formula  symmetry  system  functional  displacement of the In atom from the nearest ideal Si lattice site [Å]
CoSi2 (cobalt disilicide)  Fm-3m  In on Si's site near Si on Co's site  r²SCAN  0.04